Ca<sub>6</sub>Cl<sub>6</sub>O<sub>2</sub>S (#162); r2SCAN+D3(BJ)-ATM; formation enthalpy -2.76 eV/atom
Sn3In6Te11Se (Cm); r2SCAN+rVV10; formation enthalpy -0.36 eV/atom